Calculations on the tetragonal TaIr(101) surface (P4/mmm) with PBE yield a surface energy of 2.32 J m-2.

With HSE06, we obtain for orthorhombic SiOS (P212121) a calculated band gap E_g of 5.61 eV.

Calculations on Si: silicon with 3 N added, in charge state +1, structure e79817 with r2SCAN yield a relative energy (starting structure = 0) of -4.27 eV.

Calculations on B2 LaMg (ion: H, by: interstitial) with the learned potential PET-MAD (on structures that it relaxed and DFT didn't) yield a migration energy of interstitial hydrogen from a machine-learned potential of 0.42 eV and an E_m (H_i, 3D, MLIP) of 0.42 eV.

With r2SCAN, we obtain for the calcite-type gallium orthoborate(01-18) surface a surface energy of 1.15 J m-2.

Calculations on the tetragonal Ra3BiBO3(001) surface (P-421m) with r2SCAN+rVV10 yield a valence band maximum below the vacuum level of 3.18 eV.

Calculations on hexagonal KCu2Si (P63/mmc) with r2SCAN yield a formation energy per atom of -0.08 eV atom⁻¹.

Calculations on the orthorhombic K3W2Co4As6(101) surface (Immm) with r2SCAN yield a work function Φ of 3.53 eV.

Calculations on cadmium-doped GaSe with a dopant concentration of 10^17.2 cm⁻³, grown at 700 °C and anion share 0.9 with our DFT code (r2SCAN) yield a log10 of the free hole concentration p in cm⁻³ of 16.89, a decimal logarithm of the compensation charge density in cm⁻³ of 12.81, a log₁₀ of the solubility C_sol in cm⁻³ of 17.44 and a dopant supersaturation of -0.0828 eV.

Calculations on orthorhombic UIn5 (Cmmm) with r2SCAN yield a formation energy per atom of -0.12 eV atom⁻¹.

With r2SCAN+U, we obtain for cubic Sr2MnFeO6 (Fm-3m) a site magnetic moment (max.) of 3.60 μ_B, a μ_0M of 0.78 T, a spin polarization ratio at the Fermi energy (absolute value) of 22 % and a magnetic energy difference ΔE = E_other − E_FM (lowest-energy other order) of 38 meV per magnetic atom.

With r2SCAN, we obtain for cubic LiMgRhSn (F-43m) a magnetization M of 0.00 μ_B/atom.

Calculations on PbSb2O6-type SrSb2O6 (P-31m) (ion: Cu, by: interstitial, directions: 1) with r2SCAN (on a learned potential's structures, which DFT didn't relax again where its forces were small, with any size correction from that potential's own relaxations) yield a Cu interstitial migration barrier of 0.38 eV.

With VASP (PBEsol with hybrid band edges), we obtain for arsenic-doped ZnTe containing 35 mol% CdTe, with a dopant concentration of 10^17.8 cm⁻³, grown at 1000 °C and anion share 0.6 a log10 of the free hole concentration p in cm⁻³ of 17.70, an acceptor depth of 0.0577 eV, a decimal logarithm of the compensation charge density in cm⁻³ of 15.13 and a dopant supersaturation of -0.510 eV.

Calculations on orthorhombic Y2Ru2Al (Cmmm) with r2SCAN yield a formation energy per atom of -0.33 eV atom⁻¹.

Calculations on monoclinic Si4O7Br2 (C2) with HSE06 yield a calculated band gap E_g of 6.52 eV.